Computed values

alpha-quartz GeO$_{2}$, N substituting for O, charge 0, spin 1/2, about C1 symmetry, nucleus: Ge with 3 O at 1.74 to 1.75 Å and 1 N at 1.82 Å, 1.82 Å from the atom with the most spin, mean of 2 alike
functional: r²SCAN on HSE06 geometries
quadrupole coupling eQVzz/h of ⁷³Ge: 17.6 MHz
net spin on the atom (in its Voronoi cell): -0.001 electrons